First-principles data

* TaNbW4 [P-3m1], (11-20) surface, 4.5 Å film: DFT-r2SCAN mean distance to the nearest neighbour 2.614 Å, distance between the film's outermost nuclei 2.407 Å, shortest distance between two atoms 2.578 Å
* elemental chromium (Cr) [Im3̄m, no. 229], Lu on a lattice site (Lu_{Cr}), 1-in-32 replacement: DFT-HSE06 substitution energy 3.5 eV
* ThOPo [P4/nmm, no. 129]: rVV10 lowest optical phonon at the zone centre (negative if imaginary) 56.22 cm⁻¹
* ordered Ge₀.₁₂₅Si₀.₈₇₅ [R3̄m, no. 166], substitutional N impurity at the Ge site (N_{Ge}), +0.8% biaxial strain in the (0001) plane (cubic {111}), 1 in 4 substituted: GFN1-xTB (tight binding) density of states within about 0.4 eV of the Fermi level 0.645 states/eV per atom
* ZrBrCl [R3m], sheet, 1 layer: DFT-r2SCAN calculated band gap 1.1 eV
* monoclinic lanthanum orthovanadate: SCAN+rVV10 (remark: doubtful: it includes the strain energy of another functional's geometry) energy of formation -3.4 eV/atom
* arsenious sulfide (As₂S₃) [Pnma, no. 62]: HSE06+D3(BJ) calculated widest gap near the Fermi level 1.801 eV, calculated gap between filled and empty levels 1.801 eV; vs measured: As2S3 (amorphous): optical gap = 2.4 eV (optical absorption and photoconductivity)
* Tl₂PtCl₅Br [I4mm, no. 107], neutral H in an interstitial position (Hᵢ), 36-atom supercell, elemental reference states: GAM (remark: doubtful: it includes the strain energy of another functional's geometry) defect formation energy 0.2 eV